First-principles data

HSE run on Al3CuRu2 (P4/mmm) finished: lowest ω_opt(Γ) (< 0 if imaginary) = 118.3 cm-1
SevenNet-l3i5 (machine-learned potential) run on C2Cr2Nb (R-3m), ε = +1.5% along [1-100], all other strain components zero finished: lowest ω_opt(Γ) (< 0 if imaginary) = 133.0 cm-1
r²SCAN run on MnW3 (Cmmm) finished: lowest ω_opt(Γ) (< 0 if imaginary) = 86.31 cm-1
r²SCAN run on AgBr8CuGa2 (C2), under 6 GPa finished: lowest ω_opt(Γ) (< 0 if imaginary) = 30.50 cm-1, average high-frequency dielectric constant = 4.266, direction-averaged n(0) = 2.065